Calculated properties

| Compound | Space group | System | Theory | Result | lab value |
|---|---|---|---|---|---|
| hafnium zirconium niobium nitride HfZrNbN3 | P3m1 | - | PW91 | average DOS within approximately ±0.2 eV of the Fermi level 0.361 states/eV per atom | - |
| intermetallic PdPb2 | I4/mcm | 2 GPa | PBEsol | average DOS within approximately ±0.2 eV of the Fermi level 0.478 states/eV per atom; T_m 871.0 K | PdPb2 (I4/mcm) at ambient pressure: melting point = 727 K |